Simulation summary

The (100) surface of Ni7Al (space group #225) was studied in DFT-r2SCAN, where its E_surf equals 2.48 J/m^2. The (010) surface of M′-type NdTaO4 was studied in DFT-r2SCAN, where its E_surf equals 0.82 J/m^2. Within DFT-r2SCAN, the (211) surface of Ho2InGe2 (space group #127) is found to have an E_surf of 0.90 J/m^2. Within DFT-r2SCAN, the (101) surface of Bi2Ti2O7 (space group P41212) is found to have an E_surf of 0.77 J/m^2. The (21-30) surface of Ca2SeS (space group #194) was studied in r²SCAN+rVV10, where its E_surf equals 0.92 J/m^2. Within r²SCAN+rVV10, the (121) surface of Ca3SiO (space group #62) is found to have an E_surf of 0.99 J/m^2. Within DFT-r2SCAN, the (10-15) surface of HfTi2Sn3B2O9N2 (space group #149) is found to have an E_surf of 0.86 J/m^2. Within DFT-r2SCAN, the (110) surface of Cs2HgRu(CN)6 (space group Fm-3m) is found to have an E_surf of 0.34 J/m^2. Within DFT-r2SCAN, the (01-12) surface of Rb2ZnSiH6 (space group #166) is found to have an E_surf of 0.09 J/m^2. Within DFT-r2SCAN, the (01-12) surface of CuZn2Al3O8 (space group #166) (remark: may be polar) is found to have an E_surf of 1.60 J/m^2. The (011) surface of kyanite-type Al2GeO5 (space group #2) was studied in DFT-r2SCAN, where its E_surf equals 1.47 J/m^2. The (301) surface of Sr12Ge3SiO8 (space group #197) was studied in DFT-r2SCAN (remark: may be polar), where its E_surf equals 0.92 J/m^2.